Formula, Symmetry, Case, Method, Remark, Result
tetragonal SrTiO3, I4/mcm, "Ag on Ti's site, charge -1, spin 1, about C1 symmetry, nucleus: Sr with 12 O at 2.60 to 2.98 Å, 3.37 Å from the atom with the most spin, mean of 4 alike", PBEsol on HSE06 geometries, some of the distortion may be the host's own, CQ(⁸⁷Sr) -7.79 MHz; Voronoi atomic spin population ρ -0.002 electrons
monoclinic HfO2, -, "Sn replacing Hf adjacent to Sr replacing Hf, charge -1, spin 1/2, about C1 symmetry, nucleus: Sr with 7 O at 2.27 to 2.52 Å, part of the defect, 4.45 Å from the atom with the most spin", HSE, "this charge is never the stable one; the sign means little, as η is near 1", CQ(⁸⁷Sr) 80.0 MHz; EFG asymmetry parameter η 0.96